Calculations on SiO$_2$ (silicon dioxide) (P4$_1$2$_1$2) (low-cristobalite structure, pulled along [110], all other stress components zero) with r2SCAN (remark: past the first instability in r2SCAN) yield a strain energy at 14.7% tensile strain of 60.6 meV per atom. With r2SCAN+rVV10, we obtain for BN (boron nitride) (P6$_3$/mmc) (layered hexagonal polymorph under tensile loading along [10$\bar{1}$0], other stresses relaxed) a strain energy at 15% tensile strain of 425.4 meV per atom, a strain energy at 17.5% tensile strain of 544.8 meV per atom, a strain energy at 20% tensile strain of 664.3 meV per atom and a strain energy at 22.5% tensile strain of 777.1 meV per atom. Calculations on BeO (P63mc) (wurtzite structure, in tension along [0001], other stresses relaxed) with r2SCAN yield a strain energy at 11.2% tensile strain of 97.0 meV per atom and a strain energy at 12.5% tensile strain of 111.7 meV per atom. Calculations on NbP (niobium phosphide) (I4$_1$md) (NbAs-type phase, stretched in the [001] direction under uniaxial stress conditions) with r2SCAN yield a strain energy at 15% tensile strain of 193.6 meV per atom, a strain energy at 17.5% tensile strain of 254.2 meV per atom, a strain energy at 20% tensile strain of 320.6 meV per atom, a strain energy at 22.5% tensile strain of 391.7 meV per atom, a strain energy at 25% tensile strain of 466.8 meV per atom and a strain energy at 27.5% tensile strain of 544.8 meV per atom.